DFT results

According to r2SCAN+rVV10 with dielectric-dependent hybrid r2SCAN band edges, ZnSnAs2(110) [I-42d] covered by AlInP2(100) [P-4m2] [zincblende (110)] (remark: not checked against measurements) has a barrier height for holes going from the film to the substrate of -0.92 eV and a barrier height for electrons going from the substrate to the film of 0.83 eV.

At the r2SCAN+rVV10 with HSE06 band edges level, Al(111)/BaF2(110) shows an electron barrier height of 2.53 eV.

According to r2SCAN+rVV10, Cu3Sn(001) [Pmmn] covered by CoSn(10-10) [P6/mmm] has an interfacial work of separation of 2.85 J m-2, a shortest nearest-neighbor distance across the interface of 2.57 angstrom and a work function of the film minus that of the substrate of -0.29 eV.

At the r2SCAN+rVV10 with HSE06 band edges level, HfN(100) [Fm-3m] on Dy2O2Te(103) [I4/mmm] (remark: this method failed a lab check: a barrier's change between two metals on one substrate; 4f levels left out) shows an electron barrier height of 0.01 eV and a hole barrier height of 1.66 eV.

According to r2SCAN+rVV10, P-3m1 Ag2BaS2(0001) on Fm-3m AgCl(111) has an interfacial work of separation of 0.93 J m-2, a shortest nearest-neighbor distance across the interface of 2.41 angstrom and an interface dipole (ID) of -0.96 eV.

At the r2SCAN+rVV10 with HSE06 band edges level, Pb(001) on YF3(001) (β-YF3 structure) shows an electron barrier height of 4.33 eV.

According to r2SCAN+rVV10, TaTe4(100) [P4/mcc] covered by PrMg(110) [Pm-3m] has an interfacial work of separation of 1.96 J m-2, a shortest nearest-neighbor distance across the interface of 2.70 angstrom and a work function of the film minus that of the substrate of -1.47 eV.

At the r2SCAN+rVV10 level, Ge(100) [Fd-3m] covered by ZnSb2O6(100) [P4_2/mnm] shows an interfacial work of separation of 2.02 J m-2, a shortest nearest-neighbor distance across the interface of 1.71 angstrom and an interface dipole (ID) of 2.39 eV.

At the r2SCAN+rVV10 level, P-3m1 NiTe2(0001) on Pnma CoB(001) shows an interfacial work of separation of 1.68 J m-2, a shortest nearest-neighbor distance across the interface of 2.30 angstrom and a work function of the film minus that of the substrate of -0.51 eV.

According to r²SCAN, Si0.8Hf0.2O2 in contact with InAs (remark: a learned potential made the glass; this method failed its lab check) has an insulator density of 3.265 g/cm³ and a relative permittivity of the insulating film at optical frequencies of 2.344.

At the HSE06 + SOC level, the GaSb–InAs0.9375Sb0.0625 heterointerface, coherently strained to (110)-oriented GaSb shows a barrier height for electrons going from the first layer to the second layer of -0.909 eV, a barrier height for holes going from the first layer to the second layer of 0.525 eV, a computed bandgap of the first layer of 0.593 eV and a computed bandgap of the second layer of 0.209 eV.

At the r2SCAN+rVV10 level, Ga2O3(01-12) [R-3c] covered by TiSb2(110) [I4/mcm] shows a shortest nearest-neighbor distance across the interface of 1.91 angstrom and an interface dipole (ID) of 0.60 eV.

According to r²SCAN, largely disordered CaPt on top of Al2O3, with 2 O/nm² at the interface (remark: a learned potential made the glass; this method failed its lab check) has a Φ_m,eff of 3.397 eV.

At the HSE06 + SOC level, In0.125Al0.875N/Al0.75Ga0.25N on AlN(0001) shows a barrier height for electrons going from the first layer to the second layer of 0.367 eV, a computed bandgap of the first layer of 4.462 eV and a computed bandgap of the second layer of 5.042 eV.

According to r²SCAN, SiGe(100) contacted by LaSn3 has a specific interfacial energy of 0.32 J m-2.

According to r2SCAN+rVV10, Im-3m W(100) on Pmn21 Cu2ZnSiS4(110) has a shortest nearest-neighbor distance across the interface of 2.41 angstrom and an interface dipole (ID) of 0.09 eV.

According to r2SCAN+rVV10, ZrO2(111) [Fm-3m] covered by Ta3AlC2(0001) [P6_3/mmc] (remark: this method failed a lab check: work of separation) has an interfacial work of separation of 2.03 J m-2.

According to HSE06 + SOC, In0.625Al0.1875Ga0.1875As/GaAs0.3125Sb0.6875 on InP(001) has a barrier height for electrons going from the first layer to the second layer of 0.452 eV, a barrier height for holes going from the first layer to the second layer of -0.657 eV, a computed bandgap of the first layer of 0.856 eV and a computed bandgap of the second layer of 0.652 eV.

At the r2SCAN with HSE06 band edges level, AlGaN2(10-10) contacted by RhGe (remark: this method failed its lab check) shows an electron barrier height of 1.50 eV and a hole barrier height of 2.68 eV.

At the r²SCAN level, Si(110) contacted by VZn3 shows a specific interfacial energy of 0.84 J m-2.

According to r2SCAN+rVV10 with HSE06 band edges, NbSi2(0001) [P6_222] on K3As(0001) [P6_3/mmc] (remark: this method failed a lab check: a barrier's change between two metals on one substrate) has an electron barrier height of -0.24 eV and a hole barrier height of 0.97 eV.

At the r2SCAN+rVV10 level, Ni3N(10-11) [P6_322] covered by PaN(111) [Fm-3m] shows an interfacial work of separation of 5.21 J m-2, a shortest nearest-neighbor distance across the interface of 2.22 angstrom and a work function of the film minus that of the substrate of -1.37 eV.

At the HSE06 + SOC level, the Al0.375Ga0.625Sb–Al0.125Ga0.875As0.1875Sb0.8125 heterointerface, coherently strained to (001)-oriented InAs shows a barrier height for electrons going from the first layer to the second layer of -0.446 eV, a barrier height for holes going from the first layer to the second layer of -0.028 eV, a computed bandgap of the first layer of 1.064 eV and a computed bandgap of the second layer of 0.590 eV.

According to r2SCAN with HSE06 band edges, largely disordered PbRh on top of HfO2, with 2 O/nm² at the interface (remark: a learned potential made the glass; doubtful) has a hole barrier height of 2.909 eV.